a mean-field microkinetic model on rev-vdW-DF2 (worse than guessing on published processes) gives thermal ALD of HfSi on Si-terminated HfSi(210) (axes b < c < a) from HfCp2Cl2, then SiH4, then H2 (doses: 10 Pa for 2 s then 100 Pa for 10 s then 100 Pa for 10 s, with 5 s purges) (remark: this model missed its lab check; the model has no sink for the precursor's carbon, so any that stays limits growth; no growth of HfSi, with solid SiC favoured; that may be false, as this functional puts deposition too far uphill) a net Hf deposition per ALD cycle at 400 °C of 0.033 atoms/nm² and a net Si deposition per ALD cycle at 400 °C of 0.066 atoms/nm².
a mean-field microkinetic model on RPBE//rev-vdW-DF2 (worse than guessing on published processes) predicts that thermal ALD of HfN on Hf/N-terminated HfN(100) from HfCpCl3, then H2, then NH3 (doses: 10 Pa for 2 s then 100 Pa for 10 s then 100 Pa for 10 s, with 5 s purges) (remark: this model missed its lab check; the model lacks some of a nitride's states, so a lack of growth may be false; growth from the precursor alone may be false; the model has no sink for the precursor's carbon, so any that stays limits growth; no growth of HfN; that may be false, as this functional puts deposition too far uphill) has a net Hf deposition per ALD cycle at 100 °C of 0.00 atoms/nm², a net N deposition per ALD cycle at 100 °C of 0.00 atoms/nm², a net Hf deposition per ALD cycle at 200 °C of 0.00 atoms/nm², a net N deposition per ALD cycle at 200 °C of 0.00 atoms/nm², a net Hf deposition per ALD cycle at 400 °C of 0.028 atoms/nm² and a net N deposition per ALD cycle at 400 °C of 0.038 atoms/nm².